compound & symmetry & functional & shear modulus μ [GPa] & elastic modulus [GPa] \\
\hline
Na2InIrS4 & P2/c & r2SCAN meta-GGA & 37 & 92 \\
Li2TiO3 & Imm2 & r2SCAN+U & 87 & 210 \\
TmRhTe & F-43m & r2SCAN+rVV10 & 53 & 138 \\
CuNb3O8 & Ibam & r2SCAN meta-GGA & 65 & 174 \\
Zn$_{2}$SiO$_{4}$-III & - & r2SCAN meta-GGA & 38 & 100 \\
hexagonal GaHf$_{3}$N$_{2}$ & P6$_{3}$/mmc & r2SCAN+rVV10 & 133 & 327 \\
monoclinic ZnIn$_{4}$SnN$_{6}$ & P2$_{1}$ & r2SCAN+rVV10 & 59 & 156 \\
Ni2SnAs & Pmmn & r2SCAN meta-GGA & 52 & 139 \\
monoclinic Cs$_{6}$Rb$_{2}$HfSnO$_{8}$ & P2$_{1}$ & r2SCAN meta-GGA & 11 & 28 \\
rhombohedral MnFe$_{2}$TiO$_{6}$ & R3 & r2SCAN+U & 81 & 212 \\
rhombohedral SrYZr$_{2}$N$_{4}$ & R-3m & r2SCAN meta-GGA & 134 & 324 \\
monoclinic Sb$_{3}$Se$_{4}$ & C2/m & r2SCAN+rVV10 & 13 & 33 \\
Li6Cu2ZnGe3 & Imm2 & r2SCAN+rVV10 & 48 & 115 \\
Hg2GeTe4 & I-4 & r2SCAN+rVV10 & 16 & 42 \\
AgHgZnInS4 & I-4 & r2SCAN meta-GGA & 19 & 51 \\
orthorhombic NaCaDyZn$_{3}$O$_{6}$ & P2$_{1}$2$_{1}$2$_{1}$ & r2SCAN meta-GGA & 61.4 & 156 \\
Mo2GaB & P63/mmc & DFT (PBEsol) & 105 & 269 \\
cubic PaGe$_{3}$ & Pm-3m & r2SCAN meta-GGA & 60 & 154 \\
monoclinic In$_{2}$Te$_{3}$Se$_{2}$ & Cm & r2SCAN+rVV10 & 17 & 41 \\
orthorhombic Cu$_{6}$AlSi & Pmm2 & r2SCAN meta-GGA & 59 & 158 \\
rhombohedral Sc$_{4}$Mo$_{3}$ & R-3 & r2SCAN meta-GGA & 32 & 87 \\
triclinic MgMoO$_{4}$ & P-1 & r2SCAN+U & 33 & 86 \\
rhombohedral SrAlGeO$_{3}$(BO$_{3}$) & R-3 & r2SCAN meta-GGA & 62 & 161 \\
cubic RhPdP & F-43m & DFT (PBEsol) & 54 & 150 \\
hexagonal Sc$_{4}$BeB$_{3}$O$_{2}$ & P-6m2 & r2SCAN meta-GGA & 136 & 322 \\
monoclinic Ba$_{2}$SiSb$_{4}$ & Cm & r2SCAN meta-GGA & 18 & 47 \\
rhombohedral MnBe$_{6}$C$_{2}$N$_{2}$ & R-3m & r2SCAN meta-GGA & 155 & 369 \\
trigonal Sn$_{2}$GeTe$_{3}$ & P3$_{1}$ & r2SCAN meta-GGA & 20 & 50 \\
tetragonal NaSr$_{2}$Ge$_{2}$ & P4/mbm & r2SCAN meta-GGA & 21 & 51 \\
tetragonal ReAlSi & I4mm & r2SCAN meta-GGA & 183 & 432 \\
tetragonal MoGeSi & I4mm & r2SCAN meta-GGA & 173 & 401 \\
CoPd5 & Cmmm & r2SCAN meta-GGA & 65 & 174 \\